Calculated properties

r2SCAN+rVV10 run on ClF3 (P-1, No. 2) finished: net spin moment = 0.00 Bohr magnetons per atom
r2SCANh run on Ra2SrTeF4 (P4/mmm, No. 123) finished: calculated lowest direct bandgap = 3.30 eV, D_calc = 6.43 g/cc, E_hull (compound itself excluded from the hull) = 28 meV per atom